According to HISS, an O vacancy with added NH near the interface of amorphous SiO2 on amorphous InGaZnO4 (2.2 Å into the amorphous InGaZnO4 from interface 1) (remark: one site in one model; a metastable level in HSE06; the glass itself may hold the carrier; includes a wider rearrangement of the stack; the same calculation in HSE06 missed its lab check) has an ε(+2/+1) − E_VBM, a-InGaZnO4 of 2.62 eV.